DFT results

SrSnF4 [P21] by DFT-PBE (remark: doubtful) => hole mass (harmonic mean over directions) 1.744 m_e
Co1 Cu1 [C2/m] by DFT-PBE => net moment 0.81 μB/atom